First-principles data

Q: What does RS-DDH give for Sr<sub>4</sub>PBiO (No. 107)?
A: The theoretical minimum direct band gap is 1.817 eV.

Q: What does rVV10 give for CuSiS3 (C2/m)?
A: The atomic volume is 20.5 Å³ per atom.

Task: estimate the r2SCAN+SOC result for Ru<sub>3</sub>Ta<sub>2</sub>Ti (No. 123).
Answer: atomic volume 15.3 Å³ per atom

Task: estimate the hybrid DFT (HSE06) result for wurtzite AlN (P63mc) (-2% uniaxial strain along [0001]).
Answer: theoretical minimum direct band gap 5.596 eV
Measurements on unstrained AlN (wurtzite, P63mc) find a band gap of 6.2 eV (298 K).

Q: What does GFN1-xTB (tight binding) give for SnSi5 (I-4m2) (remark: without LO-TO splitting)?
A: The highest Γ-point phonon frequency is 455 cm-1.

Q: What does DFT-LDA give for TiMnRhSn (F-43m) (on the lattice of TiMnRhGe)?
A: The theoretical band gap is 0.00 eV.

Q: What does SCAN give for SnCd<sub>3</sub>SeTe<sub>3</sub> (No. 123) (remark: doubtful: it includes the strain energy of another functional's geometry)?
A: The ΔH<sub>f</sub> is -0.34 eV/atom.

Q: What does DFT (r2SCAN) give for CsMg4As3 (P4/mmm)?
A: The electron band mass is 0.35 mₑ.

Q: What does DFT (r2SCAN) give for GaNaAs (No. 12) (remark: without LO-TO splitting)?
A: The highest Γ-point phonon frequency is 263 cm-1.

Task: estimate the hybrid DFT (HSE06) result for RuTi<sub>2</sub>Si<sub>2</sub> (No. 71).
Answer: DOS within ~0.2 eV of E<sub>F</sub> 0.489 states/eV per atom, shear modulus (VRH average) 101.8 GPa, VRH Young's modulus 259.9 GPa, Voigt-Reuss-Hill Poisson ratio ν<sub>VRH</sub> 0.276, speed of sound (longitudinal, polycrystalline) 7.538 km/s and aggregate shear-wave velocity V<sub>S</sub> 4.190 km/s

Task: estimate the hybrid DFT (HSE06) result for RuSrTeO<sub>6</sub> (No. 149).
Answer: theoretical band gap 1.90 eV

Q: What does DFT (PBEsol) give for ordered Ga<sub>0.5</sub>In<sub>0.5</sub>As<sub>0.5</sub>Sb<sub>0.5</sub> (No. 156) ((11-20)-plane biaxial strain: +1.5%, cell clamped out of plane)?
A: The strain energy E<sub>s</sub> is 4.931 meV/atom and the average in-plane stress (tensile positive) is 1.792 GPa.